Calculated properties

1. ZnCo3Fe8O16 (Pm): r2SCAN+U largest atomic magnetic moment 3.97 μ_B, Js 0.35 T, ferromagnetic stabilization energy relative to the lowest competing magnetic order -151 meV per magnetic atom
2. chromium technetium oxide (Cr₂TcO₆) (P4₂/mnm): r2SCAN+rVV10 ΔEf -2.10 eV per atom
3. BaSiB₂O₆ (P2₁): r2SCAN meta-GGA ρ 4.52 g/cc, E_coh 6.49 eV per atom
4. Mn6P2N (C2/m): DFT (PBEsol) ρ 7.23 g/cc, Fermi-level density of states 0.76 per eV per atom
5. nickel oxyhydroxide (Cm): a test of r2SCAN+U's magnetic order (no splitting calculated) HSE06-calculated average altermagnetic (AM) splitting of opposite-spin bands 0.000 eV
6. potassium vanadium oxide (KV₂O₄) (C2/m): r2SCAN meta-GGA (remark: the magnetic order is undecided) largest atomic magnetic moment 1.15 μ_B, Js 0.37 T, abs(P(EF)) 100 %, ferromagnetic stabilization energy relative to the lowest competing magnetic order 0.0 meV per magnetic atom
7. Sr2Pt2In (Immm), element: H: the filling of voids (a learned potential's choice of filling) hydrogen atoms accommodated per host formula unit 4
8. ZrRe3B4 (P63/m): DFT (PBE) magnetization M 0.00 μB per atom